Simulation summary

Crystal	Case	Method	Remark	Log10 of the reaction probability per collision from the gas (300 °C, if the layer doesn't block it)
step CH<sub>3</sub>CH(CH<sub>3</sub>)OH* → CH<sub>3</sub>C(CH<sub>3</sub>)OH* + H* on DMBD-precovered Ru(0001) (1.3 DMBD/nm²)	1.59 nm² cell, dmbd: 2,3-dimethylbutadiene	harmonic transition-state theory on r²SCAN+rVV10//rev-vdW-DF2	the same calculation in rev-vdW-DF2 missed its lab check on clean surfaces' barriers; any barrier to entering the layer is left out; may be too fast, as any rise to the separated fragments isn't counted	-1.7